Calculated properties

Fe₃Ir₈ (C2/m)
functional: DFT-r2SCAN
degree of elongation of the equilibrium particle shape: 1.02
flatness of the Wulff polyhedron: 1.01
mean surface energy of the equilibrium morphology: 2.44 J m⁻²
formation energy ΔEf for a 5 nm crystallite: 0.181 eV/atom
Wulff crystal sphericity: 0.91